Simulation summary

crystal; system; theory; remark; work function [eV]
LiAuSn; film, in (10-10) orientation,, thickness ~8 Å, Sb replacing the outermost Sn atoms; PBE; doubtful; 4.43